Simulation summary

compound & system & theory & remark & result \\
\hline
the gas-phase protolysis SiCl(CH3)3 + PH3 → CH3Si(CH3)2PH2 + HCl & - & CCSD(T)//ωB97X-D3(BJ) & the same calculation in ωB97M-V missed its lab check on activation energies & TS enthalpy at 298 K relative to separated reactants (singlet pathway, step 2 of 2) 161.9 kJ/mol \\
reaction Rh(EtCp)(cod)* → Rh(cyclo[CH2CH2CHCHCH2CHCHCH])(EtCp)* + H* on Rh(111) precovered with 7.6 O per nm² & 1.57 nm² cell, cod: 1,5-cyclooctadiene & optB88-vdW//rev-vdW-DF2 & the same calculation in rev-vdW-DF2 missed its lab check on clean surfaces' barriers; the layer has a lower arrangement that the search missed; the layer rearranges into a higher form than its reference, and a lower one may exist; the search may have missed a lower arrangement of the layer; it binds differently on the clean surface & E$_{TS}$(covered) − E$_{TS}$(clean), both relative to the gas phase 0.40 eV \\
amorphous phase of In-Ga-Zn-O with 1:3:2 cation stoichiometry & O atom (bonded to 1 In, 1 Ga and 1 Zn; 3.20 Å from the defect) at an O vacancy holding one H (charge -1; as H on metal; the missing O was bonded to 2 Ga and 1 Zn; nearest metals Ga at 1.5 Å, Ga at 1.6 Å, Zn at 2.0 Å, Ga at 3.5 Å and Zn at 3.5 Å) & HSE06 on r2SCAN geometries & such values missed their lab check; a learned potential made the glass; metals trap two of the electrons, and in HSE06 such forms are almost never as stable as charge +1 & ¹⁷O quadrupolar coupling constant C_Q 5.69 MHz \\
the reaction RhCl3* → RhCl2* + Cl* on Al/Rh-terminated RhAl(110) precovered with 4.9 C2H5 per nm² & 1.01 nm² cell & RPBE//rev-vdW-DF2 & the layer rearranges into a higher form than its reference, and a lower one may exist; further bonds break past the saddle & intrinsic activation energy of the surface step, from the adsorbed reactant 0.42 eV; E$_{a}$,app (from the gas-phase reactant) -0.57 eV; E$_{TS}$(covered) − E$_{TS}$(clean), both relative to the gas phase 2.39 eV \\
Si(111), with one OH on each top Si atom & band of the Hf-O stretch of O bonded to Hf and Si (mixed with the motion of the slab's own bonds; one mode per cell) at the reacting site after the step O-H* + HfCl4 → O-HfCl3* + HCl, 1.2 nm² cell & r2SCAN+rVV10 & an idealized termination; the product may have lower forms & wave number (harmonic) 466 cm-1; harmonic band position after H → D exchange 467 cm-1 \\
Zr(NMe2)4 adsorbed on fluorinated anatase TiO2(101), with 5.2 terminal F and 5.2 bridging F per nm² & coverage 0.86 per nm², intact & r2SCAN+rVV10 & the gap nearly closes, so it's sensitive to the cell and method; at best metastable, as a reacted form is lower in r2SCAN+rVV10 & adsorbate charge state from Bader charge analysis (net charge, electron gain negative) 0.96 e; vacuum energy level shift on adsorption -2.52 eV; size of the Hirshfeld-partitioned spin moment on the adsorbed species 0.99 Bohr magnetons \\
rearranged form of fluorinated wurtzite ZnO(10-10), with F & recoil ejection of F from the surface, kick along the outward normal to the F atom, which has 3 F-Zn bonds to the surface and lies 1.93 Å below the highest atom, 1.34 nm² cell at 0 K, one trajectory after a recoil of 7.238 eV & r2SCAN molecular dynamics & - & kinetic energy of F along the surface normal at t = 64.09 fs 1.00 eV; kinetic energy of F along the surface normal at t = 81.53 fs 0.77 eV \\
(0001) surface of β-Si$_{3}$N$_{4}$ with 6.0 NH$_{2}$ nm⁻² and 6.0 NH nm⁻² & etch step (*N)2(*NH)SiF + HF(g) → (*N)2SiF2···*NH2 (HF adding across the Si-N back bond (to *NH)), 1.50 nm² cell & ωB97M-V//r2SCAN+rVV10 with a CCSD(T) cluster correction & not checked against measurements & initial-state adsorption energy E$_{ads}$ (negative values indicate binding) -0.64 eV; product energy with respect to the separated reactants 0.32 eV \\